First-principles data

## SrZrP$_2$O$_8$ (C2/m)
rMGGAC results
computed band-gap energy: 4.88 eV

## NaTlFe$_2$Te$_4$ (C2)
GGA-PBEsol results
average distance from the Te site to its 2 nearest neighbors: 2.491 Å

## HfMnCuRh (F-43m)
HSE results
DOS within ~0.2 eV of E$_F$: 0.488 states/eV per atom
spin polarisation near the Fermi level: 9.27 %
largest local magnetic moment (spin contribution): 4.415 μB

## InGaAlAs$_3$ (P3m1), +1.5% axial strain in the [0001] direction
GFN1-xTB (tight binding) results
V/N: 24.0 Å³/atom

## CaPdSn (P4/nmm)
HSE results
DOS within ~0.2 eV of E$_F$: 0.498 states/eV per atom

## La2CuO2 (I4/mmm), on the lattice of La2ZnO2
r²SCAN results
mean nearest-neighbour (NN) spacing: 2.623 Å
average distance from the Cu site to its 22 nearest neighbors: 3.830 Å

## SrCaCu$_2$ (Amm2)
HSE results
remark: doubtful: it includes the strain energy of another functional's geometry
ΔE$_f$: -0.07 eV/atom

## Zr$_2$TaRu$_6$Sn$_3$ (Cmmm)
mBEEF results
DOS within ~0.4 eV of E$_F$: 0.513 states/eV per atom